Computed values

According to TASK, monoclinic ScInS3 (P21/m, monoclinic) has a calculated E_g^dir of 2.973 eV.
According to PET-OMat-S (machine-learned potential), CuIn4AlSe8 (P-42m) has a c44 of 22.37 GPa, a Poisson's ratio (Voigt–Reuss–Hill average) of 0.263, a longitudinal wave speed c_L in a polycrystal of 3.170 km/s, a polycrystalline shear wave velocity of 1.799 km/s and an elastic Debye temperature θ_D of 194.9 K.
At the HSE06+D3(BJ) level, tetragonal Ta2Se (P4/nmm, tetragonal) (-1.6% strain applied along the [110] axis) shows an average DOS within approximately ±0.2 eV of the Fermi level of 0.393 states/eV per atom, a strain-induced change in total energy of 4.952 meV per atom and a uniaxial stress (+ tensile, − compressive) of -5.886 GPa.
At the r2SCAN level, TiP-type zirconium monoarsenide (P63/mmc, hexagonal) (sheared by +3.6% between the [11-20] and [0001] axes) shows an average nearest-neighbor distance ⟨d_NN⟩ of 2.670 Å, a shortest Zr–neighbor distance in the first coordination shell of 2.642 Å and a maximum first-shell bond length around zirconium of 2.851 Å.
According to PBEsol, monoclinic NbWCN (Pm, monoclinic) has a ⟨d_NN⟩ (Nb site, 6-fold coordination) of 2.229 Å.
At the HISS level, triclinic AlIn3P2AsSb (P1, triclinic) shows a calculated E_g^dir of 1.631 eV.
At the PET-OMat-S (machine-learned potential) level, orthorhombic PdNiB2 (Pmn21, orthorhombic) (remark: without LO-TO splitting) shows a highest optical phonon frequency at Γ of 749 cm^-1.
According to HSE06, tetragonal HfZrTi2N4 (I4/mmm, tetragonal) has an average DOS within approximately ±0.2 eV of the Fermi level of 0.328 states/eV per atom.